Calculations on the reaction [C4H8O]* + Ru(PhEt)(Et-chd) → [C4H8O]Ru(PhEt)* + Et-chd (Ru(PhEt)(Et-chd) = (1-ethyl-1,4-cyclohexadiene)(ethylbenzene)ruthenium) at a full inhibitor layer of butanal (bound by butanal → C4H8O*; 0.9 per nm²) on amorphous Si3N4 with 4.3 NH2 and 4.3 NH per nm² (1.16 nm² cell, gas at 10 Pa) with transition-state theory on HSE06-D3(BJ)//r2SCAN+rVV10 (remark: not checked against measurements; a spectator ligand has slipped on or left its metal; from a constrained structure, not a true saddle; its edge-sharing tetrahedra may be unusually reactive; one patch of a glass that a learned potential made; the constraint may raise the top; the slab has a lower form; with estimated vibrations) yield a common logarithm of the net per-site reaction rate in s⁻¹ at 150 °C, competition from other reactions ignored of -33.5, a common logarithm of the net per-site reaction rate in s⁻¹ at 250 °C, competition from other reactions ignored of -27.0 and a common logarithm of the net per-site reaction rate in s⁻¹ at 350 °C, competition from other reactions ignored of -22.6. Calculations on the reaction imidazole → C3H3N2* + H* (by C-H scission) on clean Cu(111) (0.88 nm² cell, gas at 10 Pa) with transition-state theory on r2SCAN+rVV10 (remark: this method missed its lab check on sticking probabilities; assumes that the H is carried off) yield a common logarithm of the net per-site reaction rate in s⁻¹ at 150 °C, competition from other reactions ignored of 0.6, a common logarithm of the net per-site reaction rate in s⁻¹ at 250 °C, competition from other reactions ignored of 0.5, a common logarithm of the net per-site reaction rate in s⁻¹ at 350 °C, competition from other reactions ignored of 0.5 and a common logarithm of the net per-site reaction rate in s⁻¹ at 450 °C, competition from other reactions ignored of 0.5.